Computed values

| Crystal | Functional | Shortest bond from adsorbate Mo to surface Si [Å] | Shortest bond from adsorbate Mo to surface Mo [Å] | Shortest bond from adsorbate I to surface Si [Å] | Shortest bond from adsorbate O to surface Si [Å] | Shortest bond from adsorbate O to surface Mo [Å] | Longest Mo-I bond length within the adsorbate [Å] |
|---|---|---|---|---|---|---|---|
| MoO2I2 adsorbed on Si-terminated hexagonal MoSi2(10-11) | rev-vdW-DF2 | 2.54 | 2.89 | 2.55 | 1.68 | 2.15 | 3.02 |